Simulation summary

An O atom (bonded to 1 In, 1 Ga and 1 Zn; 3.66 Å from the defect) at an O vacancy with one H 2.4 Å away (charge -1; as H on metal; the missing O was bonded to 2 Ga and 1 Zn; the metals nearest to the vacant site are Zn at 1.4 Å, Ga at 1.4 Å, Ga at 2.0 Å, Zn at 3.4 Å and Zn at 3.7 Å) in a-InGaZnO4 (cooling rate 3 K/ps) was studied in r²SCAN (remark: such values missed their lab check; a learned potential made the glass; it may ionize in a larger cell; metals trap two of the electrons, and in HSE06 such forms are almost never as stable as charge +1), where its NQCC C_Q for ¹⁷O equals 4.55 MHz and its EFG tensor asymmetry equals 0.63.

the reaction NiCp2* → Ni(Cp)* + (Cp)* on Ni/Si-terminated NiSi(111) precovered with 1.3 (Cp) per nm² (surface cell area 1.54 nm²) was studied in harmonic transition-state theory on optB88-vdW//rev-vdW-DF2 (remark: the same calculation in rev-vdW-DF2 missed its lab check on clean surfaces' barriers; the saddle is mainly another motion than the bond's breaking; may be too fast, as any rise to the separated fragments isn't counted), where its 200 °C forward rate constant, log10(k/s⁻¹) equals 4.8, its 300 °C forward rate constant, log10(k/s⁻¹) equals 6.4 and its 400 °C forward rate constant, log10(k/s⁻¹) equals 7.6.

Substitutional Gd on the B site (Gd_{B}) in Al7BN8 [#8] (ordered alloy, chemical potentials referenced to the elemental phases) was studied in r²SCAN with HSE06 band edges (remark: not converged with the cell's size; the guest's 4f shell is frozen; not checked against measurements), where its ΔHf (EF = E_VBM + Eg/2) equals -1.80 eV and its thermodynamically stable charge state at EF = E_VBM + Eg/2 equals 0.00 e.

An ordered monolayer of the thiol C4H10S (R-SH → RS* + H*, R = butyl, H* on a surface anion) on bare monoclinic ZrO2(001) substrate (2.48 molecules/nm², 2 per cell) was studied in rev-vdW-DF2 (remark: this kind of calculation missed its lab check; such changes were mostly too negative; the surface may rebuild to a lower form), where its ΔΦ (vacuum level shift, no band bending) equals -0.74 eV.